First-principles data

[HSE06 on r2SCAN geometries] amorphous InGaZnO4 (cooled at 270 K/ps), Ga atom (bonded to 4 O; 3.22 Å from the defect) at an O vacancy holding one H (charge +1; as H on metal; the missing O was bonded to 1 In, 1 Ga and 1 Zn; nearest metals Ga at 1.8 Å, Zn at 1.9 Å, In at 2.2 Å, Zn at 3.2 Å and Ga at 3.2 Å) (remark: such values missed their lab check; a learned potential made the glass): ⁷¹Ga quadrupole coupling C_Q (eQV_zz/h) = -12.7 MHz